1. GaCu3Sr4 (Pmm2, No. 25), neutral strontium-site vacancy (next to 7 Cu and 6 Sr), 32-atom simulation cell: PBEsol average DOS within approximately ±0.4 eV of the Fermi level 0.655 states/eV per atom
2. LaMg2Si2 (P4/mmm, No. 123), neutral interstitial silicon, 40-atom simulation cell: HISS average DOS within approximately ±0.4 eV of the Fermi level 0.258 states/eV per atom